First-principles data

amorphous SiO2 with 4.1 OH per nm², gain peak (mostly the bend of OH bonded to Si; the lower in wavenumber of 2 such) in the infrared difference spectrum (after less before, reacting groups only, field normal to the surface, 20 cm-1 line width) of the step O-H* + SiMe3(NC4H8) → O-SiMe2(NC4H8)* + CH4, 1.5 nm² cell / r2SCAN+rVV10 (remark: not checked against measurements; one small patch, and a learned potential made the glass; the product may have lower forms) / IR intensity gain per cell, expressed as a single line of equal peak height 29 km/mol